Calculated properties

We ran r²SCAN molecular dynamics on the recoil ejection of TiCl from the surface of initially bare TiN(100), then modified (added Cl: 8.4 per nm²) (kick along the outward normal to the group TiCl as a whole, which has 5 Ti-N bonds to the surface and whose Ti lies 2.21 Å below the highest atom, 0.71 nm² cell at 0 K, one trajectory after a recoil of 10.87 eV) and found that its kinetic energy of the TiCl along the normal (at 224.99 fs) is 1.11 eV.